Calculated properties

V5GeSi2 (space group I4/mcm, No. 140), (100) slab by DFT (r2SCAN) -> surface energy 2.67 J/m²
Bi3SeS3 (space group P2_1/m, No. 11) by r2SCAN+rVV10 -> volume 28.1 Å³ per atom
Mn2ZnGa (space group P4/mmm), (111) surface by RPBE -> adsorption energy of N by RPBE -0.07 eV
AuRh2Ce (space group P4/mmm, No. 123) by DFT (r2SCAN) -> formation energy -0.70 eV per atom
lanthanum tetraphosphate (space group C222_1, No. 20) by DFT (r2SCAN) -> density 3.44 g/cm³, energy above competing phases 20 meV/atom, cohesive energy 5.96 eV/atom
In8Co (space group P-62m, No. 189) by DFT (r2SCAN) -> density 7.69 g/cm³, cohesive energy 2.62 eV/atom, states at Fermi level 0.39 per eV per atom
HgCu3Te2 (space group C2/m, No. 12) by r2SCAN+rVV10 -> volume 22.4 Å³ per atom
ReCr4 (space group I4/m, No. 87) by DFT (r2SCAN) -> magnetic moment 0.00 μB per atom
InCuSr2O3S (space group P4/nmm, No. 129) by DFT (r2SCAN) -> volume 16.2 Å³ per atom
Ga2AuTi (space group P4/mmm, No. 123) by DFT (r2SCAN) -> shear modulus 51 GPa, Young's modulus 135 GPa
Ni2LaGeSb (space group P4/nmm, No. 129), (103) slab, treated as non-magnetic by DFT (r2SCAN) -> work function 3.97 eV
scheelite strontium tungstate, (001) slab by HSE06, as a correction to r2SCAN+rVV10 -> ionisation energy by HSE06 8.32 eV, electron affinity by HSE06 at the most stable face 2.15 eV